compound, symmetry, method, result
chalcopyrite BCuS2, -, DFT (r2SCAN), formation energy -0.45 eV atom⁻¹
Ga12Mg4Ni, Im-3m, DFT (r2SCAN), ρ 5.63 g cm⁻³; E_hull (compound itself excluded from the hull) 90 meV/atom; cohesive energy Ec 2.77 eV atom⁻¹; density of states at the Fermi level 0.29 per eV per atom